compound & symmetry & case & theory & remark & isotropic component of the aluminum-27 hyperfine interaction [MHz] & ²⁷Al dipolar hyperfine coupling b (A∥ = a_iso + 2b) [MHz] \\
\hline
theta-alumina & C2/m, no. 12 & Mg_{Al}-V_{O} pair, charge 0, spin 1/2, on the O site with 3 Al at a mean 1.83 Å and the Al site with 6 O at a mean 1.93 Å, about C1 symmetry, nucleus: Al with 5 O at 1.85 to 1.91 Å, 3.45 Å from the atom with the most spin & DD-PBE0 on HSE06 geometries & this charge is never the stable one; the isotropic part lacks core polarization & 39.1 & 5.69 \\
AlN (aluminum nitride) & - & point defect Co_{Al}, charge 0, spin 2, about Cs symmetry, nucleus: Al with 4 N at 1.88 to 1.90 Å, 3.12 Å from the atom with the most spin, mean of 2 alike & r2SCAN on HSE06 geometries & the isotropic part lacks core polarization & 1.30 & 0.65 \\